DFT results

* PtSnS4 (P2/m, #10): LDA (VWN) (remark: doubtful: it includes the strain energy of another functional's geometry) excess enthalpy over a mechanical mixture of P-3m1 SnS2 and P-3m1 PtS2 -21.48 meV/atom